CH₂CCHCCH₂/NiAl(110) with mixed Al/Ni termination was studied in rev-vdW-DF2, where its d_min(C–Ni), adsorbate C to surface Ni equals 2.04 Å, its d_min(C–Al), adsorbate C to surface Al equals 2.00 Å and its C-C bond length of the adsorbed species equals 1.44 Å.
CH₂CH(O)CH₂NC* on the Ni-terminated δ-Ni₂Si(100) surface (axes b < a < c) was studied in rev-vdW-DF2, where its d_min(C–Ni), adsorbate C to surface Ni equals 1.81 Å, its d_min(O–Si), adsorbate O to surface Si equals 1.69 Å, its largest C-N bond length inside the adsorbate equals 1.43 Å, its longest C-C bond length in the adsorbate equals 1.54 Å and its C-O bond length of the adsorbed species equals 1.44 Å.